First-principles data

[transition-state theory on rev-vdW-DF2//r2SCAN+rVV10 (no better than guessing on published processes)] bare Cu(111) vs. a-HfO2 (6.7 OH/nm²), initial uptake of tetrakis(tert-butoxo)hafnium after the inhibitor pyridine (100 Pa; a layer with a one-molecule gap in each cell wherever it stays), 10 Pa precursor partial pressure (remark: this method missed its lab check on sticking probabilities; first steps on ideal surfaces, not a film's selectivity; one patch of a glass that a learned potential made; the limits are for a further step that takes 1 s or no time; this approach missed its lab check on selectivity; uptake on Cu(111) is rough): lower bound on log10 of the ratio of uptake rates, Cu(111) to HfO2, at 250 °C = -7.8, lower bound on log10 of the ratio of uptake rates, Cu(111) to HfO2, at 350 °C = -9.4, upper bound of log_10(r_Cu(111)/r_HfO2), r = uptake rate, at 250 °C = -4.9, upper bound of log_10(r_Cu(111)/r_HfO2), r = uptake rate, at 350 °C = -5.1